Computed values

When the transition state for the gas-phase ligand-exchange reaction ZrCl4 + SiH2Cl2 → ZrHCl3 + SiHCl3 (singlet path) is calculated with ωB97X-D3(BJ), the Si-Cl distance (forming bond) is 2.30 Å and the Mayer bond order of the forming Si-Cl bond is 0.72.
We ran ωB97X-D3(BJ) on the initial complex of WOCl4 with SiH(CH3)3 on the gas-phase ligand-exchange pathway to WH(O)Cl3 + SiCl(CH3)3 (singlet) and found that its separation of the silicon and chlorine atoms between which the reaction forms a bond is 3.58 Å and its Mayer bond order of the new Si–Cl bond made by the reaction is 0.00.
When the transition state for the gas-phase ligand-exchange reaction MoCl5 + SiH(CH3)3 → MoHCl4 + SiCl(CH3)3 (doublet path) is calculated with ωB97X-D3(BJ), the Si-Cl distance (forming bond) is 2.61 Å and the Mayer bond order of the forming Si-Cl bond is 0.37.
When the transition state of the gas-phase oxidative addition Ru(C2H5)Cp(CO) + SiH2Cl2 → Ru(SiH2Cl)(C2H5)CpCl(CO) (singlet path) is calculated with ωB97X-D3(BJ), the length of the breaking Si–Cl bond is 2.14 Å, the Si-Cl Mayer bond order (breaking bond) is 0.87, the Ru-Si distance (forming bond) is 2.70 Å, the Mayer bond order of the forming Ru-Si bond is 0.35, the Ru-Cl distance (forming bond) is 2.42 Å and the Mayer bond order of the forming Ru-Cl bond is 0.51.
When the second transition state in the aqueous cleavage of the Si-Cl bond of SiH(SiH3)2-Cl (a cluster model of silicon after a halogen's etch) by HF (3 further explicit waters, etchant at 1 mol/L, associative path; at this point: Si-Cl breaks and H transfer) is calculated with B3LYP-D4/C-PCM, the Si-Cl bond distance (bond to the leaving group) is 2.853 Å and the absolute value of the imaginary frequency is 203 cm⁻¹.
We ran ωB97X-D3(BJ) on gaseous SiCl(OH)2 (name: chlorodihydroxosilicon) and found that its R_Si–Cl is 2.076 Å, its center-to-ligand Si-O separation is 1.636 Å, its chlorine–silicon–oxygen angle is 111 degrees and its θ(O–Si–O) is 104 degrees.
We ran ωB97X-D3(BJ) on the transition state of the gas-phase reaction HfCp2Cl2 + cyclo[OSiH2OSiH2] → Hf(OSiH2OSiH2Cl)Cp2Cl (singlet path; second reactant: a molecular model of a siloxane ring of two Si; surface modeled: silica) and found that its Si-Cl distance (forming bond) is 2.21 Å and its Mayer bond order of the forming Si-Cl bond is 0.80.
We ran ωB97X-D3(BJ) on the transition state for the gas-phase ligand-exchange reaction WCl6 + SiH(CH3)3 → WHCl5 + SiCl(CH3)3 (singlet path) and found that its Si-Cl distance (forming bond) is 2.63 Å and its Mayer bond order of the forming Si-Cl bond is 0.33.
We ran ωB97X-D3(BJ) on the complex formed between MoOCl4 and SiF(OSiH3)3 in the gas phase before they react to yield MoOCl3F and SiCl(OSiH3)3 (singlet; second reactant: a molecular model of a fluoride; surface modeled: silica) and found that its separation of the silicon and chlorine atoms between which the reaction forms a bond is 3.49 Å and its Mayer bond order of the new Si–Cl bond made by the reaction is 0.02.
When the transition state for the gas-phase silylation reaction SiCl4 + SiHCl3 → Si2Cl6 + HCl (singlet path) is calculated with ωB97X-D3(BJ), the length of the breaking Si–Cl bond is 2.49 Å, the Si-Cl Mayer bond order (breaking bond) is 0.58, the length of the breaking H–Si bond is 1.77 Å, the H-Si Mayer bond order (breaking bond) is 0.32, the d(Si–Si) of the forming bond is 2.65 Å and the Mayer bond order of the forming Si-Si bond is 0.50.
We ran ωB97X-D3(BJ) on gaseous SiCl(NMe2) (name: chloro(dimethylamido)silicon) and found that its R_Si–Cl is 2.105 Å, its R_Si–N is 1.704 Å and its chlorine–silicon–nitrogen angle is 102 degrees.
When the transition state of the gas-phase reaction SiCl3(CH2CH2CH3) + SiH3NHSiH3 → SiCl2(N(SiH3)2)(CH2CH2CH3) + HCl (singlet path; second reactant: a molecular model of an imide bridge; surface modeled: silicon nitride) is calculated with ωB97X-D3(BJ), the length of the breaking Si–Cl bond is 2.82 Å, the Si-Cl Mayer bond order (breaking bond) is 0.35, the length of the breaking H–N bond is 1.09 Å, the H-N Mayer bond order (breaking bond) is 0.67, the Si-N distance (forming bond) is 1.82 Å and the Mayer bond order of the forming Si-N bond is 0.89.